DFT results

compound; symmetry; case; theory; calculated band gap [eV]; expt.
MoHgInF6; P312; -; HISS; 2.32; -
Ag5Al; P4/mmm; at a pressure of 6 GPa; DFT-HSE06; 0.00; -
ordered Zn0.5Cd0.5As2; P2/m; -; r2SCAN+rVV10; 0.00; -
MnOs2Al3; Cmmm; -; HISS; 0.00; -
LiYCl4; C2/m; -; HSE06+D3; 5.21; -
TaRh2Al; P4/mmm; -; HISS; 0.00; -
Ca2CuO4; I4/mmm; -; DFT-HSE06; 0.00; -
GeTe2; P21/c; -; HSE12; 0.77; GeTe2 (phase not stated): optical gap 0.84 eV (film, annealed at 60 °C, partly crystallised, Tauc plot)